Simulation summary

Q: What does LDA give for the Va_Si⁰ defect (next to 1 Co and 3 Ni) in orthorhombic CoNi3Si8 (Pmmm, No. 47) (periodic cell with 24 atoms)?
A: The average nearest-neighbor outward relaxation at the defect site is 0.033 angstrom and the max. displacement of host atoms is 0.061 angstrom.

Task: estimate the PBE result for the Va_Ge⁰ defect in monoclinic GeSi2O6 (C2, No. 5) (periodic cell with 36 atoms).
Answer: average nearest-neighbor outward relaxation at the defect site 0.002 angstrom and max. displacement of host atoms 0.155 angstrom

Q: What does PBEsol give for the Va_Sr⁰ defect (site 1 of 3) in rhombohedral Sr3VMnO8 (R3m, No. 160) (periodic cell with 26 atoms)?
A: The average nearest-neighbor outward relaxation at the defect site is 0.054 angstrom and the max. displacement of host atoms is 0.273 angstrom.

Q: What does PBEsol give for a neutral In-on-P antisite in In2PAs (P3m1) (36-atom cell)?
A: The average nearest-neighbor outward relaxation at the defect site is 0.164 angstrom and the max. displacement of host atoms is 0.181 angstrom.

Task: estimate the PBE result for the Va_N⁰ defect (site 8 of 8) in monoclinic GeSi5N8 (Pm, No. 6) (periodic cell with 28 atoms).
Answer: average nearest-neighbor outward relaxation at the defect site -0.087 angstrom and max. displacement of host atoms 0.260 angstrom

Q: What does PBEsol give for a neutral Ge-on-Li antisite in Li2Ag4SnGe (R-3m) (32-atom cell)?
A: The average nearest-neighbor outward relaxation at the defect site is 0.041 angstrom and the max. displacement of host atoms is 0.195 angstrom.

Task: estimate the r2SCAN+rVV10 result for the Va_Te⁰ defect (next to 1 Pd, 2 Pt and 1 Te) in monoclinic PtPdTe4 (P21/c, No. 14) (periodic cell with 24 atoms).
Answer: average nearest-neighbor outward relaxation at the defect site 0.019 angstrom and max. displacement of host atoms 0.265 angstrom

Task: estimate the r2SCAN result for the Va_S⁰ defect (6-fold site) in hexagonal Nb3S4 (P63/m, No. 176) (periodic cell with 28 atoms).
Answer: average nearest-neighbor outward relaxation at the defect site 0.014 angstrom and max. displacement of host atoms 0.066 angstrom

Q: What does PBE+D3(BJ) give for the Va_Mo⁰ defect in hexagonal MoNbS4 (P-6m2, No. 187) (24-atom simulation cell, -1.2% equibiaxial strain parallel to (0001))?
A: The average nearest-neighbor outward relaxation at the defect site is 0.024 angstrom and the max. displacement of host atoms is 0.048 angstrom.

Q: What does r2SCAN give for the Va_C⁰ defect (next to 6 Ti) in trigonal Ti3VSi2C2 (P3m1, No. 156) (periodic cell with 32 atoms)?
A: The average nearest-neighbor outward relaxation at the defect site is 0.052 angstrom and the max. displacement of host atoms is 0.053 angstrom.

Task: estimate the r2SCAN result for the Va_Cu⁰ defect in stannite copper zinc germanium sulfide (I-42m, No. 121) (periodic cell with 32 atoms).
Answer: average nearest-neighbor outward relaxation at the defect site -0.063 angstrom and max. displacement of host atoms 0.075 angstrom

Task: estimate the PBEsol result for the Va_Cl⁰ defect (site 2 of 2) in monoclinic Na3Li3Cl4I2 (P2/m, No. 10) (periodic cell with 24 atoms).
Answer: average nearest-neighbor outward relaxation at the defect site 0.037 angstrom and max. displacement of host atoms 0.181 angstrom

Task: estimate the PBEsol result for a neutral Zr vacancy (next to 6 N) in Hf3Zr2CN4 (Cm) (30-atom cell).
Answer: average nearest-neighbor outward relaxation at the defect site 0.090 angstrom and max. displacement of host atoms 0.105 angstrom

Task: estimate the rev-vdW-DF2 result for a neutral Mo vacancy in NbMoSe2Te2 (P-6m2) (24-atom cell).
Answer: average nearest-neighbor outward relaxation at the defect site -0.072 angstrom and max. displacement of host atoms 0.083 angstrom

Task: estimate the PBEsol result for the Zr_Hf⁰ defect in tetragonal HfZrN2 (P4/mmm, No. 123) (32-atom simulation cell, -0.8% equibiaxial strain parallel to (001)).
Answer: average nearest-neighbor outward relaxation at the defect site 0.036 angstrom and max. displacement of host atoms 0.038 angstrom

Task: estimate the PBEsol result for the Va_O⁰ defect (site 3 of 3) in orthorhombic TiSi3O8 (Cmmm, No. 65) (periodic cell with 24 atoms).
Answer: average nearest-neighbor outward relaxation at the defect site 0.032 angstrom and max. displacement of host atoms 0.109 angstrom